Simulation summary

At the r2SCAN+rVV10 level, CuAlS2 (Pna21) shows an E_f of -0.96 eV atom⁻¹.
According to r²SCAN, magnesium mercury beryllium fluoride (Mg3Hg2Be5F20) (I41/amd, tetragonal) has an E_f of -3.16 eV atom⁻¹.
According to r²SCAN, AlHf7Ge15AsO48 (P1, triclinic) (spin polarization neglected) has an E_f of -2.34 eV atom⁻¹.
At the r2SCAN+rVV10 level, cadmium zinc beryllium telluride (CdZn2BeTe4) (I-4, tetragonal) shows an E_f of -0.49 eV atom⁻¹.
According to r²SCAN, LaYAl2O6 (Pmn21) has an E_f of -3.62 eV atom⁻¹.
According to r²SCAN, thallium uranium oxide (Tl2U2O7) (Imma, orthorhombic) has an E_f of -2.67 eV atom⁻¹.
At the r²SCAN level, rubidium niobium oxide (Rb4Nb9O16) (Cm, monoclinic) shows an E_f of -2.46 eV atom⁻¹.
At the r2SCAN+rVV10 level, Ba2Pa2Hf2SbN6 (I4/mmm, tetragonal) shows an E_f of -1.69 eV atom⁻¹.
According to r2SCAN+rVV10, intermetallic Os2GaAl3 (C2, monoclinic) has an E_f of -0.50 eV atom⁻¹.
At the r²SCAN level, intermetallic BaLaPd2 (P4/mmm, tetragonal) shows an E_f of -0.70 eV atom⁻¹.
According to r²SCAN, potassium niobium oxide (KNb8O14) (P-3m1, trigonal) has an E_f of -2.63 eV atom⁻¹.
According to r²SCAN, spinel Mg2SiO4 has an E_f of -3.04 eV atom⁻¹. As measured, it has a formation enthalpy of -513.3 kcal/mol (spinel, 298 K).
At the r²SCAN level, Sc3Hf2B4N3 (P3m1) shows an E_f of -1.58 eV atom⁻¹.
At the r2SCAN+rVV10 level, Ca3MgSe4 (Cmmm) shows an E_f of -2.09 eV atom⁻¹.
According to r²SCAN, Zr5O2N5 (C2/m) has an E_f of -2.27 eV atom⁻¹.
According to r²SCAN, ZrRu2B2 (Fddd) has an E_f of -0.49 eV atom⁻¹.
At the r²SCAN level, Ni5SiTe2 (I4/mmm, tetragonal) shows an E_f of -0.34 eV atom⁻¹.
At the r²SCAN level, Gd2S3-type Sc2O3 (Pnma, orthorhombic) shows an E_f of -3.71 eV atom⁻¹. Experiment gives Sc2O3 (Ia-3) a formation enthalpy of -1918.8 kJ/mol, or -3.9774 eV/atom (298 K).
At the HSE level, magnesium cadmium sulfide (MgCdS2) (P41212, tetragonal) shows an E_f of -1.15 eV atom⁻¹.
At the r2SCAN+rVV10 level, CsThCuPo3 (Cmcm) shows an E_f of -0.91 eV atom⁻¹.
According to r2SCAN+rVV10, cesium rubidium silver phosphide (Cs3Rb2AgP2) (P63/mmc, hexagonal) has an E_f of -0.37 eV atom⁻¹.
At the r²SCAN level, intermetallic ReRh (Pbcm, orthorhombic) shows an E_f of -0.16 eV atom⁻¹.
According to r2SCAN+rVV10, potassium strontium nickel germanide (KSr2Ni5Ge5) (P4/nmm, tetragonal) has an E_f of -0.44 eV atom⁻¹.
At the r²SCAN level, potassium palladium selenide (K2Pd3Se4) (Fmmm, orthorhombic) shows an E_f of -0.81 eV atom⁻¹.